Simulation summary

HF-modified H:Si(100)-(2×1) (0.8 added HF/nm², originally one H per dimer atom), recoil ejection of F from the surface, single trajectory, topmost F bonded to 1 surface Si atom and given 7.33 eV of kinetic energy along the outward normal, 1.18 nm² supercell, T = 0 K | r²SCAN molecular dynamics | maximum attractive force on the departing F atom 3.71 eV/Å | upward shift of the fluorine atom where the force is largest 0.62 Å | outgoing angle θ_out measured from the normal as the F gets clear of the surface 20 degrees | surface-parallel component of the F kinetic energy at escape 0.13 eV | total kinetic energy of the slab atoms at the moment the F comes clear 0.41 eV | maximum displacement magnitude among slab atoms when the F recoil has just cleared the surface 1.68 Å